Na3Ni(AsO4)(CO3) (P21/m) by r2SCAN+U => main component Vzz of the EFG tensor at Ni 3.25 ×10²¹ V/m², EFG asymmetry (Ni) 0.10, Ni NQCC (absolute value) 12.7 MHz, highest zero-field quadrupole resonance frequency of the Ni nuclei 6.38 MHz, main component Vzz of the EFG tensor at C 3.02 ×10²¹ V/m², EFG asymmetry (C) 0.05